Computed values

Calculations on a (001) film of Y5GeTe4 (about 9 Å thick, with Lu for the outermost Y) with HSE06 hybrid DFT yield a work function of 3.00 eV. With HSEsol, we obtain for the (010) face of CuInGa₃ (space group P2₁/m, no. 11) (d_slab = 5.8 Å) a work function of 4.49 eV. Calculations on the (010) surface of VRh5 (space group Cmmm) (16.9 Å film) with r2SCAN+SOC yield a work function of 4.68 eV. With HSE06 hybrid DFT, we obtain for the (101) surface of AuAgIn4 (space group P4/mmm) (7.6 Å film) a work function of 3.89 eV. With HSE06 hybrid DFT, we obtain for a thin (10-11)-oriented layer of AlP₃ (about 10 Å thick, with germanium in place of the outermost aluminum) (remark: doubtful: this k-mesh is coarse for a metal) a work function of 4.47 eV. Calculations on the (100) face of CaAuAl (space group P4/nmm, no. 129) (d_slab = 15.0 Å) with MS-B86bl yield a work function of 3.35 eV. Calculations on the (110) face of AgTeI (space group C2/m, no. 12) (d_slab = 11.7 Å) with TM (remark: doubtful) yield a work function of 5.45 eV. Calculations on the (100) face of LaNb₂Al₄ (space group I4/mmm, no. 139) (d_slab = 10.5 Å) with r2SCAN meta-GGA yield a work function of 4.26 eV. With DFT (PBEsol), we obtain for a thin (010)-oriented layer of Fe₂C (about 10 Å thick, with manganese in place of the outermost iron) a work function of 4.62 eV. With DFT (PBEsol), we obtain for the (100) face of SrPdAuAs₂ (space group P4/nmm, no. 129) (d_slab = 4.5 Å) (remark: doubtful) a work function of 3.93 eV. With DFT (PBEsol), we obtain for a thin (0001)-oriented layer of V₄Mo (approx. thickness: 9 Å, orientation: {111} (parent cubic basis)) a work function of 3.79 eV. Calculations on the (001) face of Pd₅S₂ (space group C2/c, no. 15) (d_slab = 10.7 Å) with DFT (PBEsol) yield a work function of 5.12 eV. Calculations on the (10-10) face of VRu₃ (space group P6₃/mmc, no. 194) (d_slab = 9.3 Å) with HSE06 hybrid DFT yield a work function of 4.53 eV. Calculations on the (001) face of Y₂AgSe (space group Cmcm, no. 63) (d_slab = 8.3 Å) with MS-PBEl yield a work function of 3.09 eV. With r2SCAN+D3(BJ), we obtain for the (100) face of CaRh₂GaSi (space group I4mm, no. 107) (d_slab = 6.2 Å) a work function of 4.07 eV. Calculations on the (100) face of WPtCu (space group P4/nmm, no. 129) (d_slab = 5.5 Å) with BEEF-vdW yield a work function of 4.88 eV. With DFT (PBEsol), we obtain for the (001) face of TiCo (space group Cmcm, no. 63) (d_slab = 7.9 Å) a work function of 4.40 eV. Calculations on the (10-10) face of Sr₂LaAg₆ (space group P6/mmm, no. 191) (d_slab = 7.1 Å) with DFT (PBEsol) yield a work function of 3.37 eV. Calculations on the (001) face of CuPSe (space group Pnma, no. 62) (d_slab = 5.4 Å) with r2SCAN+SOC yield a work function of 4.93 eV. Calculations on the (110) face of YTi₂Co₃ (space group P4/mmm, no. 123) (d_slab = 8.4 Å) with vdW-DF-C09 yield a work function of 3.20 eV. With vdW-DF, we obtain for the (110) surface of IrCoCuAl (space group F-43m) (8.2 Å film) a work function of 4.70 eV. With r2SCAN meta-GGA, we obtain for the (100) face of Sn₄PSe₃ (space group I4/mmm, no. 139) (d_slab = 8.7 Å) a work function of 4.23 eV. With mBEEF, we obtain for the (001) surface of ZrVGe (space group I4/mmm) (7.2 Å film) a work function of 3.06 eV. Calculations on the (11-20) surface of CrTi2MoN4 (space group P3m1) (4.2 Å film) with HSE06 hybrid DFT yield a work function of 3.67 eV.